DFT results

Within PBEsol, MoWO$_5$ (space group Pmma, #51) is found to have a density of states within about 0.4 eV of the Fermi energy of 0.459 states/eV per atom.

Within r²SCAN, ordered Sn$_{0.5}$Ge$_{0.5}$O$_2$ (space group Cmmm, #65) is found to have a theoretical band-gap energy of 1.77 eV.

Within r²SCAN, AuS (space group P21/c) is found to have a cell volume per atom of 20.8 Å³/atom.

Ru$_2$La$_3$Ge$_3$ (space group C2/m, #12) (biaxially strained by -1% in the (010) plane) was studied in HSE06, where its cell volume per atom equals 23.3 Å³/atom.

Within HSE06, 4H-ZnS (space group P63mc) (-2% uniaxial strain along [1-100]) is found to have a theoretical band-gap energy of 3.29 eV. Experimentally, unstrained ZnS (4H, P63mc) has a band gap of 3.85 eV.

Within PBEsol, HfLu$_2$SrO$_6$ (space group R-3, #148) (same cell size and shape as SrLa$_2$HfO$_6$) is found to have an elastic Debye temperature θ$_D$ of 360.4 K.

MoHfS$_3$Te (space group P3m1, #156) (same cell size and shape as HfZrS$_3$Te) was studied in r²SCAN+rVV10 (remark: doubtful: the average over energy may be far from the value at the Fermi level itself, and can even change the other way), where its density of states within about 0.2 eV of the Fermi energy equals 0.568 states/eV per atom.

Within LDA, VTi$_2$SSe$_5$ (space group P3m1, #156) (remark: doubtful: it includes the strain energy of another functional's geometry) is found to have a formation energy of -1.08 eV atom⁻¹.

MoSeTe (space group C2/m) was studied in rVV10, where its lowest Γ-point phonon frequency excluding acoustic modes (imaginary reported as negative) equals -183.0 cm^-1.

ReTiV$_2$S$_8$ (space group Pmm2, #25) (Pmm2 configuration, 0% heteroatomic pairs) was studied in BEEF-vdW, where its density of states within about 0.4 eV of the Fermi energy equals 0.352 states/eV per atom, its spin polarization near E$_F$ equals -26.10 % and its maximum site-projected spin moment equals 0.883 μB.

Within r²SCAN, Ni$_2$LaAsN (space group Cmcm, #63) (+4.5% shear, axes [001] and [010]) is found to have a density of states within about 0.2 eV of the Fermi energy of 0.666 states/eV per atom, a strain energy of 6.823 meV atom⁻¹ and a shear stress component of 3.303 GPa.

Within PBEsol, Co$_4$IrTa (space group F-43m, #216) (biaxially strained by -1.5% in the (001) plane) is found to have a magnetic moment of 0.80 μB per atom.

Within PBEsol, Al$_2$Cr$_3$B$_2$ (space group Cmmm, #65) ((001) plane strained biaxially by +2%, remaining dimensions unchanged) (remark: not the ground state) is found to have a theoretical band-gap energy of 0.00 eV.

InFe$_2$Si (space group P4/mmm, #123) was studied in PBEsol+SOC, where its density of states within about 0.2 eV of the Fermi energy equals 0.999 states/eV per atom, its maximum site-projected spin moment equals 0.755 μB and its maximum absolute m$_{orb}$ over all atomic sites equals 0.025 μB.

Sn$_3$AgAu$_4$Eu$_2$ (space group P-4m2, #115) was studied in r²SCAN, where its formation energy equals -0.56 eV atom⁻¹.

Ir$_5$NiCr$_2$ (space group I4/mmm, #139) was studied in PET-OMat-S (machine-learned potential), where its Hill-averaged shear modulus G$_H$ equals 169.0 GPa, its VRH Young's modulus equals 422.7 GPa, its single-crystal elastic constant C11 equals 550.2 GPa, its single-crystal elastic constant C12 equals 105.2 GPa, its single-crystal elastic constant C13 equals 202.8 GPa and its single-crystal elastic constant C33 equals 421.5 GPa.

Within GAM, Mn3Sn2S2 (space group R-3m) is found to have a theoretical band-gap energy of 0.00 eV.

Within HSE06, AlAu$_5$Mn (space group P4/mmm, #123) is found to have a theoretical band-gap energy of 0.00 eV.

molybdenum diphosphide (space group C2/m, #12) (-1.2% [001] uniaxial strain) was studied in HSE06, where its density of states within about 0.2 eV of the Fermi energy equals 0.136 states/eV per atom, its strain energy equals 2.040 meV atom⁻¹ and its uniaxial tensile stress (negative in compression) equals -3.952 GPa.

Within OFR2, AlAg$_7$ (space group Fmmm, #69) is found to have a cell volume per atom of 16.5 Å³/atom.

C3H12AlN (space group R3m) (at 2 GPa) was studied in HSE06+D3 (remark: doubtful), where its hole conductivity effective mass (directional harmonic mean) equals 2.941 m_0.

ordered Hf$_{0.25}$Zr$_{0.75}$P (space group P-6m2, #187) (P-6m2 configuration, 15% heteroatomic pairs) was studied in PET-OMat-S (machine-learned potential), where its relative energy E$_{rel}$ (reference: P-3m1 ordering) equals 0.170 meV atom⁻¹.

AlCu$_2$Ti (space group P4/mmm, #123) was studied in EAM (force field) (remark: doubtful: it relaxed to a cell whose proportions differ from the given one's by over 8%), where its Hill-averaged shear modulus G$_H$ equals 28.34 GPa, its VRH Young's modulus equals 75.59 GPa, its single-crystal elastic constant C11 equals 138.9 GPa, its single-crystal elastic constant C12 equals 49.57 GPa, its single-crystal elastic constant C13 equals 73.36 GPa and its single-crystal elastic constant C33 equals 69.99 GPa.

Fe6Co2PtNi (space group P4mm) was studied in r²SCAN, where its density of states within about 0.2 eV of the Fermi energy equals 0.491 states/eV per atom, its spin polarization near E$_F$ equals -51.87 % and its maximum site-projected spin moment equals 3.292 μB.